Calculated properties

Ti2HgC2 [P4mm], -1.5% uniaxial strain along [110] / r²SCAN / DOS near E_F (about ±0.2 eV): 0.243 states/eV per atom